Simulation summary

When the Ni4PdPt3 (110) surface (P4mm, No. 99) (t_film = 7.6 Å) is calculated with DFT-PBEsol, the magnetization M is 0.50 μB per atom.
We ran DFT-PBEsol on Al3Ta5 (Cmmm, No. 65) and found that its DOS within ~0.4 eV of EF is 0.609 states/eV per atom.